First-principles data

monoclinic Fe2PdPtTe8 (C2/m, no. 12), (001)-plane biaxial strain: -1% by PET-OMat-S (machine-learned potential) -> volume 24 Å3/atom